Computed values

* SiH₂I* → SiHI* + H* on Mo(110): r2SCAN+rVV10//rev-vdW-DF2 (remark: the same calculation in rev-vdW-DF2 missed its lab check) forward activation barrier from the adsorbed reactant 0.11 eV
* the reaction CHCH(O)CHC* → CCHCH(C)O* + H* on Ru(0001): r2SCAN+rVV10//rev-vdW-DF2 (remark: the same calculation in rev-vdW-DF2 missed its lab check) forward activation barrier from the adsorbed reactant 0.38 eV
* ring cleavage of surface-bound cyclo[C(CHC)CCCHCH] to give the open-chain species CCHCHC(C)CHC* on Ir(111): RPBE//rev-vdW-DF2 (remark: the saddle has no imaginary mode on a rigid slab; DFT didn't follow the whole path) forward activation barrier from the adsorbed reactant 0.26 eV
* acac-release step SiHOC(CH₃)(CHC(CH₃)(O))* ⟶ acac* + SiH* at the Rh(111) surface, acac: acetylacetonate: rev-vdW-DF2 (remark: this method missed its lab check; the saddle has no imaginary mode on a rigid slab) forward activation barrier from the adsorbed reactant 0.73 eV